Simulation summary

According to rev-vdW-DF2, HCOO adsorbed on the Ru(0001) surface precovered with 9.8 × 10^14 O atoms/cm² (1.02 nm² cell) has a smallest bond length between O of the adsorbate and Ru of the surface of 2.09 angstrom, a d_O–C of the adsorbed species of 1.27 angstrom and a d_C–H of the adsorbed species of 1.10 angstrom.